The (001) face of B20 MnSi (P2<sub>1</sub>3, #198) (4.5 Å thin film) was studied in r2SCAN meta-GGA, where its electronic density of states near the Fermi level (within about 0.2 eV) equals 0.437 states/eV per atom, its spin polarisation in the vicinity of the Fermi level equals -16.30 % and its max. atomic spin moment m<sub>s</sub> equals 3.206 μB. The (110) face of BSb (F-43m, #216) (7.4 Å thin film) was studied in GGA-PBEsol, where its CBM depth below vacuum equals 4.7 eV. The (11-20) face of MgGeN<sub>2</sub> (P3m1, #156) (16.0 Å thin film) was studied in GGA-PBE (remark: doubtful: it includes the strain energy of another functional's geometry), where its surface energy equals 1.0 J/m². Within PBE+D3(BJ), a free-standing 2D crystal of Hf<sub>3</sub>S<sub>4</sub>Se<sub>2</sub> (C2/m, #12) (2-layer stack) is found to have a CBM depth below vacuum of 5.1 eV. NbMo3Se8 (Pmm2) was studied in r2SCAN+D3(BJ), where its electronic density of states near the Fermi level (within about 0.4 eV) equals 0.257 states/eV per atom. NaTh<sub>3</sub> (Pm-3m, #221) was studied in r2SCAN meta-GGA (remark: doubtful), where its electronic density of states near the Fermi level (within about 0.4 eV) equals 1.331 states/eV per atom. Within GGA-PBE, Ta replacing Ti in cubic SrTiO<sub>3</sub> (1 of 8 replaced) (remark: doubtful) is found to have a substitutional energy of 0.5 eV. A sheet of FeOCl (Pmmn) (2 layers) was studied in rVV10 (remark: not the ground state), where its magnetic moment equals 1.3 Bohr magnetons per atom. Within WC, a (10-10)-oriented film of MnSb (approx. thickness 10 Å, Bi instead of the outermost Sb) is found to have a workfunction of 4.3 eV. The (11-20) face of LiAlS<sub>2</sub> (P3m1, #156) (11.3 Å thin film) was studied in HSE03, where its calculated direct gap E<sub>g</sub>,dir equals 3.274 eV. Zr replacing La in KLaO<sub>2</sub> (R-3m, #166) (doped with 25% zirconium) was studied in GGA-PBEsol, where its a-axis lattice constant equals 3.560 angstrom, its c-axis lattice parameter equals 18.59 angstrom, its ⟨d<sub>NN</sub>⟩ (dopant site, 6-fold coordination) equals 2.160 angstrom and its ΔV<sub>atom</sub>/V<sub>atom</sub> equals -6.479 %. Within GGA-PBEsol, Ga substituting for Cd (4-fold site) in Cd2AsBr (P3m1) (1 in 18) is found to have a substitutional energy of 0.0 eV. Within GGA-PBEsol, a free-standing 2D crystal of Ga<sub>6</sub>Se<sub>3</sub>TeS<sub>2</sub> is found to have a highest Gamma-point phonon wavenumber of the calculated cell of 334.0 cm-1. Within r2SCAN+D3(BJ), 3R-MoS2 (R3m) (remark: doubtful) is found to have an electron effective mass of 0.66 m_0. In the lab, MoS2 (P63/mmc) shows an electron mass of 0.85 m_e (approximate, electron-doped surface layer, density of order 1e13 cm-2, ARPES). Within r2SCAN meta-GGA, the (101) face of SrFe<sub>2</sub>As<sub>2</sub> (I4/mmm, #139) (11.1 Å thin film) (remark: doubtful) is found to have a workfunction of 4.4 eV. Within MACE-MPA-0 (machine-learned potential), LiCuAl<sub>10</sub>O<sub>16</sub> (P2/m, #10) is found to have a formation energy per atom of -2.9 eV atom⁻¹.